{"compound": "vapor-phase conversion of Co(CO)₂(NO) into CoHBr(CO)₂(NO) via HBr oxidative addition", "method": "ωB97X-D3(BJ)", "remark": "spin-contaminated; the path may end in a higher isomer of the product", "Hirshfeld charge on the Co in the product [e]": 0.01}